First-principles data

| Formula | Theory | Remark | Result |
|---|---|---|---|
| anti-Ruddlesden–Popper Ca4Bi2O(001)/fergusonite GdNbO4(110) heterointerface | r2SCAN+rVV10 with HSE06 band edges | 4f levels left out | valence band lineup (Ca4Bi2O measured from GdNbO4) 4.81 eV; conduction band lineup (Ca4Bi2O measured from GdNbO4) 0.54 eV |
| Fd-3m LiZn(100) on P63/mmc LiNbO2(0001) | r2SCAN+rVV10 with HSE06 band edges | this method failed a lab check: a barrier's change between two metals on one substrate | φBn 1.02 eV; φBp 1.34 eV |
| Pt3Zn on Ge(111) | r²SCAN | - | areal energy density of the interface -0.49 J/m^2 |
| 3C-SiC(100) covered by Sb | r2SCAN with HSE06 band edges | this method failed its lab check | φBn 0.37 eV; φBp 1.85 eV |